First-principles data

1. CdN2RbY (space group Ima2): HSE06 (remark: doubtful: it includes the strain energy of another functional's geometry) energy relative to the P-4m2 order 101.2 meV/atom
2. SiO2 (space group P6222), at 4 GPa: PBEsol enthalpy relative to the P41212 structure 18.61 meV/atom
3. Ge2HfNbO8 (space group I-4m2): PBE energy of formation -2.2 eV/atom
4. BiSSbTe2, nanosheet: PBE (remark: doubtful) ionization energy 5.9 eV
5. wurtzite beryllium monoxide, ε_biax = +2.4% in the (0001) plane: PBE strain normal to the (0001) plane -0.885 %
6. AlAsCW (space group P3m1): PBEsol calculated band gap 0.0 eV
7. ordered Sc0.25Ga0.25Al0.5N (space group Cm): PBEsol lowest optical phonon at the zone centre (negative if imaginary) 171.8 cm⁻¹, mean electronic relative permittivity 5.578, long-wavelength refractive index (mean over directions) 2.362
8. Pt2Se6V (space group P-3m1): rev-vdW-DF2 density of states within about 0.2 eV of the Fermi level 0.404 states/eV per atom, spin polarisation near the Fermi level 67.87 %, largest spin moment on one atom 1.462 μB
9. Pb6C5 (space group C2/m): PBE (remark: doubtful: it includes the strain energy of another functional's geometry) energy of formation 1.6 eV/atom
10. TaMo3S5Se3 (space group Pm): PBE+rVV10L density of states within about 0.4 eV of the Fermi level 0.233 states/eV per atom
11. IInTe (space group P21/c), in the AuTeI lattice: r²SCAN+D3(BJ) hole mass (harmonic mean over directions) 0.532 m_e
12. CoMnO3 (space group R-3), uniaxial ε_[0001] = +3%, ε⊥ = 0: PBEsol density of states within about 0.2 eV of the Fermi level 0.556 states/eV per atom, largest spin moment on one atom 2.592 μB, energy relative to the unstrained cell 7.163 meV/atom, uniaxial stress, positive in tension 8.835 GPa